[r2SCAN+D3(BJ)] Ir5ZnAl4 (space group P4/mmm), (101) surface, 11.7 Å film: density of states within about 0.2 eV of the Fermi energy = 0.298 states/eV per atom